Calculated properties

Zn3Al2S5Se (R3) (-1% biaxial strain in the (0001) plane) was studied in r²SCAN, where its static permittivity equals 8.0.
Sr₃SiO₅ (I4/mcm, no. 140) was studied in r2SCAN+D3(BJ), where its static permittivity equals 17.2.
half-Heusler GaPtTa was studied in GGA-PBEsol (remark: doubtful), where its static permittivity equals 25.8.
GePbS₄ (I-4, no. 82) was studied in GGA-PBEsol (remark: doubtful), where its static permittivity equals 13.8.
InLi₂RbBr₅Cl (P1, no. 1) (P = 2 GPa) was studied in GGA-PBEsol, where its static permittivity equals 6.6.
Within GGA-PBEsol, Ga3BP4 (R3m) (+2% uniaxial strain along [0001]) (remark: doubtful) is found to have a static permittivity of 12.3.
HfYSbO₆ (P312, no. 149) was studied in GGA-PBEsol, where its static permittivity equals 16.6.
Within GGA-PBEsol, PbRb₂Cl₆ (P-3m1, no. 164) (remark: doubtful) is found to have a static permittivity of 9.4.
ZnGaInO₄ (R3m, no. 160) (+1.5% [1-100] uniaxial strain) was studied in GGA-PBEsol (remark: doubtful), where its static permittivity equals 11.6.
Within GGA-PBEsol, irarsite (IrAsS) (P2₁3, no. 198) is found to have a static permittivity of 19.4.
Within r²SCAN, MgCd₄S₄Se (R3m, no. 160) ((11-20) biaxial strain, ε = +0.8%) (remark: doubtful) is found to have a static permittivity of 8.7.
ScIn₂YO₆ (P1, no. 1) (fixed La₂YScO₆ cell) was studied in GGA-PBEsol, where its static permittivity equals 30.3.